Compound  Symmetry  System  Method  Remark  m$_{e}$* [mₑ]  lab value
Sc$_{5}$InN$_{6}$  Cmmm  ε$_{biax}$ = -1% in the (100) plane  AM05  doubtful: the gap is so narrow that the bands may be inverted  0.25  -
LiGePO$_{5}$  Pnma  -  r²SCAN+D3(BJ)-ATM  -  0.49  -
HfSiO$_{4}$  P$\bar{4}$2$_{1}$m  -  GLLB-SC  -  2.42  -
AlGa$_{5}$N$_{6}$  Cm  -  LDA  -  0.19  -
SnGe3O8  P2  +2% uniaxial strain along [001]  r2SCAN  -  0.21  -
Sr$_{2}$HfZrO$_{6}$  P2$_{1}$/c  ε$_{biax}$ = +1.6% in the (001) plane  LDA  -  0.61  -
Ti$_{2}$N$_{2}$O  Cmc2$_{1}$  -  PBE+U  -  0.90  -
SiO$_{2}$  Imma  ε$_{biax}$ = -0.8% in the (100) plane  PBE  -  0.62  SiO2 (amorphous): electron mass 0.5 m_e (film, tunnelling effective mass, thermally grown thin oxide, Fowler-Nordheim tunnelling)